Computed values

Compound & Symmetry & Case & Method & Remark & Result \\
\hline
GaP & F$\bar{4}$3m & interstitial He at the antiphase boundary on (110), after an in-plane translation from the ideal structure, charge state 0, relative to its most stable bulk site & r2SCAN (VASP) & not checked against measurements & relative energy of the site adjacent to 3 Ga and 1 P atoms at a distance of 0.9 Å from the middle of the fault 0.014 eV; relative energy of the site adjacent to 1 Ga and 3 P atoms at a distance of 1.0 Å from the middle of the fault 0.180 eV; site energy at 2.9 Å from the fault center with 4 Ga neighbors -0.029 eV; site energy at 6.8 Å from the fault center with 4 P neighbors 0.191 eV \\
an isolated pair of neutral Xe and Ba atoms & - & lowest electronic state found & scalar-relativistic r2SCAN & - & HOMO energy at 3.75 Å -2.98 eV; HOMO energy at 4 Å -3.05 eV; HOMO energy at 4.4 Å -3.14 eV \\
amorphous 1:2:1 indium-gallium-zinc oxide & - & Ga atom (bonded to 5 O at 1.87 to 1.98 Å), defect-free quenched configuration #4 & r2SCAN with semicore states & such values missed their lab check; a learned potential made the glass & ⁷¹Ga quadrupolar coupling constant C_Q 16.4 MHz \\
[PbF$_{2}$(H$_{2}$O)] = [PbF$_{2}$(OH)]⁻ + H⁺ in aqueous solution & - & - & DLPNO-CCSD(T)/CBS//B3LYP-D4 plus ωB97M-V/SMD solvation with no outer waters and a literature proton hydration energy & the same calculation in ωB97M-V/SMD missed its lab check; the method's mean absolute error on like measurements is 4.4 log units & acidity constant pK_a at 25 °C 12.1 \\
MoCp(CO)2(NO) adsorbed on Mo(111) & - & - & RPBE//rev-vdW-DF2 & the same calculation in rev-vdW-DF2 missed its lab check & chemisorption or physisorption energy (negative if bound) -2.65 eV; ΔE$_{form}$, energy zero set by solid Mo and CH$_{4}$, H$_{2}$O, NH$_{3}$ and H$_{2}$ gases 9.84 eV \\
ZrF$_{4}$ bulk & C2/c & etch reaction ZrF4(s) + 4 CF3COOH(g) → Zr(CF3COO)4(g) + 4 HF(g) & ωB97M-V//r2SCAN+rVV10 & only r2SCAN+rVV10 has a lab check's verdict & overall reaction energy per removed atom 3.34 eV \\
anatase TiO$_{2}$ & I4$_{1}$/amd & manganese hopping between interstitial positions, path: the lowest for long-range travel, charge +3 & HSE & not checked against measurements & E$_{m}$ 1.00 eV; migration volume (positive if pressure raises the barrier) 1.5 Å^3 \\
the gas-phase ion-pair formation e⁻ + HfF2Cl2 → HfF2Cl⁺ + Cl⁻ + e⁻ & - & - & ωB97M-V//ωB97X-D3(BJ) & not checked against measurements & reaction threshold energy from thermochemistry at 0 K 9.64 eV \\
c-Si & - & pair made of an antimony substitutional and a zinc substitutional, charge 0, spin 1/2, about Cs symmetry, nucleus: Sb with 3 Si at 2.54 Å and 1 Zn at 2.57 Å, part of the defect, 3.91 Å from the atom with the most spin & r2SCAN on HSE06 geometries & probably depends on the cell's size; the isotropic part lacks core polarization; in a test radical the isotropic part was over 25% off the all-electron value & ¹²¹Sb Fermi contact hyperfine constant -32.3 MHz; axial component (A∥ − A$_{iso}$)/2 of the antimony-121 hyperfine tensor 5.23 MHz \\
polar orthorhombic (Pca21) ZrO2 with Zn on 6.25% of the cation sites and compensating vacancies on 3.12% of the O sites & - & stress-free, one quasi-random Zr30Zn2O62 cell & r2SCAN+rVV10 & not checked against measurements & Hill-averaged bulk modulus 197 GPa; modulus of rigidity (Hill average) 88 GPa \\
hydroxylated ($\bar{1}$11) surface of monoclinic HfO$_{2}$ with 2.3 terminal and 2.3 bridging OH groups per nm² & - & O atom (bonded to O and 2 Hf of the surface) of adsorbed atomic O, 0.76 nm⁻² coverage & PBEsol ΔSCF on r2SCAN+rVV10 geometries & not checked against measurements; less sure, as electrons probably drifted into a level that the hole pulls down & O 1s CLS relative to O coordinated to 2 H in an isolated H$_{2}$O molecule -2.41 eV \\
the reaction Al(CH3CH(CH2)CH3)(CH3)* → Al(CH3)* + CH3CH(CH2)CH3* on Al-terminated Al3Ta(110) & - & - & RPBE//rev-vdW-DF2 & no saddle was found on the path & E$_{max}$(proposed path) − E(adsorbed reactant) 0.08 eV \\
splitting of RuCl(CO)$_{3}$* into RuCl(CO)$_{2}$* and CO* on the RuAl(100) surface with aluminum as the outermost layer & - & - & rev-vdW-DF2 & this method puts whole depositions too far uphill & reaction energy with each species adsorbed separately 0.01 eV \\
gas-phase reaction SiF2(CH3)2 → SiF2CH3 + CH3 & - & - & a collision-limit estimate on ωB97M(2)//PBE0-D3(BJ) with Lindemann falloff & not checked against measurements & log10 of an upper bound on the rate constant in s⁻¹ at 300 °C, in 100 Pa of N$_{2}$ -19.0 \\
the aqueous cleavage of the B-O bond of B(OH)2-OSi(OH)3 (a cluster model of borosilicate glass) by HF with H3PO4 & - & 3 further explicit waters, etchant at 1 mol/L, its parts already together, associative path & ωB97M-V/SMD//B3LYP-D4 & this method missed its lab check & Gibbs free energy of the reactant complex relative to the separated reactants at 25 °C 27.4 kJ/mol; G$_{rel}$ of the 1st TS (forming B–F bond, 25 °C, zero at separated reactants) 41.0 kJ/mol; relative free energy ΔG of the adduct IM1 at 25 °C (separated reactants taken as zero) 19.3 kJ/mol; TS2 free energy referenced to the free reactants (H-transfer step, T = 25 °C) 28.8 kJ/mol; relative Gibbs energy of the adduct INT2 (25 °C, separated reactants as zero) 28.2 kJ/mol; relative Gibbs energy of TS3 (B-O scission, 25 °C, separated reactants = 0) 50.3 kJ/mol \\
process HfCl(g) + e⁻ → Hf⁺(g) + Cl(g) + 2e⁻ & - & - & CCSD(T)//ωB97X-D3(BJ) & not checked against measurements; includes a large, rough spin-orbit shift; an atom's spin-orbit lowering may be too small & reaction threshold energy from thermochemistry at 0 K 11.55 eV \\
La$_{4}$B$_{4}$Cl$_{5}$ & C2/m & relaxed using the r2SCAN functional, b the shortest axis and a the longest & HSE & - & resistivity scaling figure of merit ρλ (constant-λ approximation, from orientation-averaged σ) 93.5 ×10⁻¹⁶ Ω m² \\
aqueous [Al(C2H4O7P2)(H2O)4]⁻ & - & octahedral, singlet, ligand bound by 2 phosphoryl O, protonated at alcohol O; ligand, in any protonation state: 1-hydroxyethane-1,1-diphosphonate & ωB97M-V/SMD//B3LYP-D4 with 12 explicit outer waters & - & Σq_IAO(outer H2O) 0.00 e \\
N_O defect in amorphous InGaZnO$_{4}$ & - & O site originally coordinated by Ga (1.82 Å) and two In (2.10 and 2.11 Å) & HSE06 (relaxed in HSE06) & a learned potential made the glass; not checked against measurements, and a related check on crystals missed; one site in one model & effective correlation energy U 1.20 eV \\
bare Ir(111) & - & surface Ir atom (bonded to 9 Ir, and to Mo of the adsorbate; 0.1 Å above the adsorbate-free surface's top heavy atom) beside intact adsorbed MoO2Cl2, coverage 0.98 per nm² & r2SCAN+rVV10 & partly dissociated, with a bond stretched by over 18%; at best metastable, as a reacted form is lower & Ir-Ir bond length (min) 2.65 Å; largest bond length d(Ir–Ir) 2.86 Å; distance from surface Ir to the bonded Mo atom of the adsorbate 2.45 Å \\
amorphous In-Ga-Zn oxide (In:Ga:Zn = 4:2:3) & - & O atom (bonded to 1 In, 1 Ga and 1 Zn; 2.88 Å from the defect) at an O vacancy holding one H (charge +1; as H on metal; the missing O was bonded to 1 In, 1 Ga and 2 Zn; nearest metals Ga at 1.7 Å, Zn at 2.1 Å, In at 2.5 Å, Zn at 2.8 Å and Zn at 3.5 Å) & LAK on r2SCAN geometries & such values missed their lab check; a learned potential made the glass & ¹⁷O QCC (C_Q) 5.30 MHz \\
CH3C(C)CH3 adsorbed on Si-terminated Mo5Si3(110) & - & - & rev-vdW-DF2 & this method missed its lab check & E$_{f}$ (vs. CH$_{4}$(g), H$_{2}$(g)) 2.88 eV \\
bare ruthenium(0001) versus amorphous SiO$_{2}$, OH coverage 4.1 nm⁻² & - & initial uptake of tricarbonyl(1,3-cyclohexadiene)ruthenium after the inhibitor acetic acid (100 Pa; a layer with a one-molecule gap in each cell wherever it stays), p$_{precursor}$ = 10 Pa & transition-state theory on optB88-vdW//r2SCAN+rVV10 (no better than guessing on published processes) & r2SCAN+rVV10 missed its lab check on sticking probabilities; first steps on ideal surfaces, not a film's selectivity; one patch of a glass that a learned potential made; the slab has a lower form; this approach missed its lab check on selectivity; uptake on Ru(0001) is rough & log10 uptake rate on Ru(0001) minus log10 uptake rate on SiO$_{2}$ at 150 °C -10.0 \\
4H-SiC & P63mc & O migration by the interstitial mechanism, path: the lowest for long-range travel within one plane, charge -2 & HSE & not checked against measurements & E$_{m}$ 3.31 eV; migration volume (positive if pressure raises the barrier) 1.8 Å^3 \\
α-cristobalite SiO2(101) with 4.9 single silanols per nm² & - & band of the O-C stretch of CH3 bonded to O (mixed with the skeletal bend at Si bonded to C and three O; 2 modes per cell) at the reacting site after the step O-H* + SiPh(OMe)3 → O-SiPh(OMe)2* + MeOH, 1.6 nm² cell & r2SCAN+rVV10 & the product may have lower forms & average length of the bonds undergoing the stretching vibration 1.435 Å; k$_{∥}$ (Cartesian, interatomic, along the bond) 19.6 eV/Å²; participation of the named motion in the band 44 % \\
Ti replacing Ga, plus added H, near the interface of an amorphous Al$_{2}$O$_{3}$ layer on amorphous InGa$_{3}$Zn$_{2}$O$_{8}$ & - & z = 2.2 Å into amorphous InGa$_{3}$Zn$_{2}$O$_{8}$, with z = 0 at interface 1 & HISS & one site in one model; one charge is only metastable; the glass itself may hold the carrier; the same calculation in HSE06 missed its lab check & E(+1/0) − E$_{V}$, with E$_{V}$ of amorphous InGa$_{3}$Zn$_{2}$O$_{8}$ 4.34 eV \\
HCl adsorbate on the clean (110) surface of tantalum & - & coverage 0.81 per nm², reacted: split into Cl (on Ta) and H (on Ta), 1 Cl-H bond opened & vdW-DF2 & the same calculation in r2SCAN+rVV10 missed its lab check; other products may be lower & energy of reactive adsorption from the gas phase, negative for exothermic adsorption -3.08 eV \\
the aqueous cleavage of the Si-C bond of Si(OH)3-CH2SiH3 (a cluster model of SiC or SiCO) by HF & - & no further explicit waters, etchant at 1 mol/L, a second alternative to the lowest path found, dissociative path & ωB97M-V/C-PCM//B3LYP-D4 & this method missed its lab check & Gibbs energy of activation at 25 °C taken as the largest increase from the reactants or any preceding minimum 167.5 kJ/mol \\
Ru in place of one N atom in the top plane of the N-terminated ε-TaN(10-11) surface & - & - & r2SCAN+rVV10 on rescaled rev-vdW-DF2 geometries & the same calculation in rev-vdW-DF2 missed its lab check on pure metals & substitution energy (Ru taken from solid Ru, N returned to gaseous NH3 minus 3/2 H2) 2.39 eV; E$_{seg}$ (vs. equivalent site 4.8 Å deep, negative when this site is preferred) -4.78 eV \\
Co & Fm$\bar{3}$m & cleavage on the (100) plane, interlayer spacing 1.73 Å at the cleavage plane & r2SCAN+rVV10 on rescaled PBEsol geometries & not checked against measurements & relaxed work of separation W$_{sep}$ in the 1×1 surface cell (both surfaces combined) 5.62 J/m^2; rigid decohesion energy (sum over both surfaces, no relaxation) 5.67 J/m^2; peak tensile stress in unrelaxed cleavage, approximated by the stress at PBEsol's peak-stress opening 36.4 GPa \\
gas-phase reaction Zr(OtBu)4 → Zr(OtBu)3 + OtBu & - & - & PBE0-D3(BJ) & - & R(Zr-O_LG) in the reactant, LG = leaving group 1.925 Å; total WMBO to the leaving ligand 0.95; inverse compliance constant of the breaking bond 375 N/m; net charge on the dissociating ligand in the undissociated reactant from Bader analysis -0.66 e; electronic dissociation energy to unrelaxed fragments 507 kJ/mol \\
SrAg$_{2}$Si$_{2}$ & I4/mmm & structure optimized with r2SCAN & r2SCAN with spin–orbit coupling + Boltzmann transport with a constant relaxation time & the same calculation in r2SCAN missed its lab check on Hall coefficients for a constant mean free path; a component's sign depends on the scattering that is assumed & ordinary Hall coefficient R$_{0}$ at 295 K in a weak field parallel to a (negative for electron-like carriers) -0.891 ×10⁻¹⁰ m³/C; 295 K low-field ordinary Hall coefficient (B along c, electrons negative, holes positive) -0.317 ×10⁻¹⁰ m³/C; low-field ordinary Hall constant at 295 K, averaged over field directions (positive if hole-like) -0.700 ×10⁻¹⁰ m³/C \\